{"formula": "Mg3Zn3S5Se (010) surface", "sg": "Cm", "case": "17.7 Å film", "xc": "r2SCAN meta-GGA", "surface energy σ [J m-2]": 0.61}